At the r²SCAN level, SnGeS3Se (space group Ima2, #46) (ε_biax = -1.5% in the (001) plane) shows a longest distance from Se to its first shell of neighbours of 2.662 Å and a strain normal to the (001) plane of 0.747 %.
According to DFT-LDA, AlGa3As3Sb (space group P3m1, #156) has a volume of 24.0 Å³/atom.
According to r²SCAN, Sn4Pb2S3Se3 (space group P2/m, #10) (remark: doubtful: it includes the strain energy of another functional's geometry) has an energy of formation of -0.47 eV/atom.
According to HSE, LiGaSe2 (space group Ima2) (remark: doubtful: it includes the strain energy of another functional's geometry) has an energy relative to the R3m order of -41.02 meV/atom.